Simulation summary

Within GFN1-xTB (tight binding), HfV3N4 (space group #166) (remark: doubtful: it relaxed to a cell whose proportions differ from the given one's by over 8%; without LO-TO splitting) is found to have a highest Γ-point phonon frequency of 477 cm^-1.
Within PET-MAD-S 1.6 (machine-learned potential), In4PAs2Sb (space group #156) is found to have a bulk modulus B0 of 55 GPa.
Within GGA-PBE, TaN (space group P63/mmc) (-1% biaxial strain in the (11-20) plane) is found to have a computed energy band gap of 0.00 eV. As measured, unstrained TaN (ε, hexagonal B35) has a band gap of 0 eV (a metal, no gap).
Within PW91, Co3O4 (space group Fd-3m) is found to have a computed direct gap Eg,dir of 0.244 eV.